Simulation summary

At the PBE+D3 level, P on the O site in rutile stannic oxide (#136) (1 out of 16) shows a computed highest occupied to lowest unoccupied eigenvalue gap of 0.000 eV. At the optB88-vdW level, ReSb4(010) (#2) (slab thickness = 12.9 Å) shows a work function φ of 4.64 eV. At the PBE+D3(BJ) level, LiCuHgI4 (P222) shows a formation energy of -0.75 eV atom⁻¹. At the HSE06@PBE level, the (001) surface of monoclinic HfO2 (P21/c) (10.3 Å film) shows a conduction band minimum below the vacuum level of 2.76 eV. As measured, HfO2 (phase not stated) has an electron affinity of 2.7 eV. At the PET-OMAD-S+D3(BJ) (machine-learned potential) level, a two-dimensional (2D) nanosheet of stannous oxide (#31) (4-layer-thick film) shows a cleaving energy of 0.63 J/m². At the PBE+D3(BJ) level, As on the S site (site 5 of 5) in S5SeSn3 (#156) (1 out of 20) shows an energy of substitution of 2.01 eV. According to mBJ, Mg4TeSSe2 (P2/m) has a computed energy band gap of 1.69 eV. According to DFT-PBEsol, a neutral Al vacancy (site 2 of 3) in ordered AlAs0.8Sb0.2 (#119) (cell size N_atoms = 30) has a mean radial displacement of the defect's first coordination shell (positive outward) of -0.180 angstrom and a largest displacement magnitude among host-lattice atoms of 0.222 angstrom. At the DFT-PBEsol level, Ca2AsH (P4/mmm) shows an average volume per atom of 21.3 Å^3/atom. At the PET-OMAD-S+D3(BJ) (machine-learned potential) level, BiSSbTe2 (#12) (remark: without LO-TO splitting) shows a highest optical phonon frequency at Γ of 226 1/cm. According to DFT-PBEsol, Sn on the Sb site in titanium diantimonide (#140) (1 out of 16) (remark: doubtful: the average over energy may be far from the value at the Fermi level itself, and can even change the other way) has an electronic density of states near the Fermi level (within about 0.4 eV) of 0.439 states/eV per atom. According to DFT-PBEsol, silver indium telluride(11-20) (#160) (slab thickness = 4.7 Å) has a computed minimum direct band gap of 1.546 eV. In the lab, bulk AgInTe2 (I-42d) shows a smallest direct gap of 1.12 eV (300 K, absorption). At the DFT-PBEsol level, PdPtSi (#189) (remark: without LO-TO splitting) shows a highest optical phonon frequency at Γ of 387 1/cm. According to RPBE, a neutral S vacancy (next to 1 Cd and 3 Hg) in CdHg3S3Se3Zn2 (#157) (36-site supercell, all Δμ = 0 relative to the elemental phases) (remark: doubtful: it includes the strain energy of another functional's geometry) has a defect formation enthalpy ΔH_f of 1.81 eV. According to DFT-PBE, rocksalt hafnium mononitride(001) (slab thickness = 13.6 Å) has a work function φ of 2.33 eV. When HfN (Fm-3m) is measured, the work function is 3.7 eV. At the DFT-PBE level, a neutral O vacancy (next to 1 Hf and 1 Zr) in ordered Hf0.75Zr0.25O2 (#121) (cell size N_atoms = 24) shows a largest displacement magnitude among host-lattice atoms of 0.262 angstrom. According to r²SCAN+D3(BJ), a neutral S vacancy (site 1 of 4) in ordered Hf0.75Ti0.25S2 (#10) (24-site supercell, all Δμ = 0 relative to the elemental phases) (remark: doubtful) has a defect formation enthalpy ΔH_f of 3.85 eV. According to DFT-PBE, B1 zinc(II) oxide(001) (slab thickness = 8.5 Å) has a conduction band minimum below the vacuum level of 4.34 eV. When ZnO (P63mc) is measured, the electron affinity is 4.3 eV. At the DFT-r2SCAN level, a neutral F vacancy (4-fold site) in sodium magnesium fluoride (#62) (cell size N_atoms = 40) shows a net μ_spin per cell of 1 μB and a maximum local spin moment of 0.019 μB. According to DFT-PBE, a neutral Ir antisite on the Mn site in IrMn3 (#194) (cell size N_atoms = 24) (remark: doubtful: the run may have ended in a false, metastable or unconverged electronic or spin state) has an electronic density of states near the Fermi level (within about 0.4 eV) of 1.004 states/eV per atom, a net μ_spin per cell of 0.018 μB and a maximum local spin moment of 0.104 μB. According to DFT (LDA), F substituting for O (6-fold site) in BaFe2PbO6 (P4/mmm) (8.33% F) has an electronic density of states near the Fermi level (within about 0.4 eV) of 0.306 states/eV per atom, a spin polarization near E_F of -23.17 %, a net μ_spin per cell of 13.4 μB and a maximum local spin moment of 2.745 μB. According to DFT-PBE, CGeSi6(11-20) (#156) (slab thickness = 5.5 Å) has a γ_surf of 0.80 J/m². According to LAK, Al2GaInP4(010) (#8) (slab thickness = 9.8 Å) has a conduction band minimum below the vacuum level of 4.26 eV. According to DFT-HSE06, the (11-20) surface of In3PAs2 (P3m1) (8.5 Å film) has a conduction band minimum below the vacuum level of 3.72 eV.